Calculations on a (11-20)-oriented Pd₂Ga₂Al surface (space group P-3m1) (8.4 Å film) with HSE06 (remark: doubtful: it includes the strain energy of another functional's geometry) yield a surface energy per unit area of 1.2 J/m^2. Calculations on neutral interstitial hydrogen in Au₃Cu₅Sn₈ (space group P-3m1) (48-atom cell) with r²SCAN yield a density of states within about 0.4 eV of the Fermi energy of 0.316 states/eV per atom. Calculations on a (110)-oriented Hf₄MoPd₃ surface (space group P4/mmm) (11.5 Å film) with r²SCAN yield a density of states within about 0.2 eV of the Fermi energy of 0.930 states/eV per atom. Calculations on an yttrium dopant on a tin site in Cr3Si-type Mo₃Sn (1 in 8) with r²SCAN yield a ΔE_sub of 2.1 eV. Calculations on a (110)-oriented Ti₂FeIn surface (space group P4/mmm) (8.2 Å film) with GGA-PBEsol yield a density of states within about 0.2 eV of the Fermi energy of 0.936 states/eV per atom. Calculations on a (001)-oriented Pd₅AuIn₆ surface (space group P2/m) (7.0 Å film) with HSEsol (remark: doubtful) yield a density of states within about 0.2 eV of the Fermi energy of 0.409 states/eV per atom. With WC, we obtain for Ti₅Mn₄Fe (space group P4/mmm) a total magnetic moment per atom of 0.3 μ_B/atom. Calculations on a (001)-oriented Fe₂Ir surface (space group C2/m) (17.5 Å film) with r2SCAN+rVV10 yield a work function φ of 4.8 eV. With HSE06, we obtain for Ga₄AlP₄Sb (space group Cm) a computed minimum direct band gap of 1.504 eV. With LDA, we obtain for I substituting for Te in SbGaS2Te (space group Cc) (1 in 6) (remark: doubtful: it includes the strain energy of another functional's geometry) a ΔE_sub of 0.1 eV. Calculations on a (100)-oriented BaMgO₂ surface (space group P4/nmm) (7.8 Å film) with HISS (remark: doubtful: it includes the strain energy of another functional's geometry) yield a surface energy per unit area of 1.0 J/m^2. Calculations on a gallium dopant on a silicon site in Ti₃FeAl₃Si₂ (space group P31m) (1 in 6) with r²SCAN yield a cell length a of 6.392 Å, a c of 3.746 Å, an average nearest-neighbor distance at the 9-coordinate dopant site of 2.657 Å and a relative change in volume per atom of 0.591 %.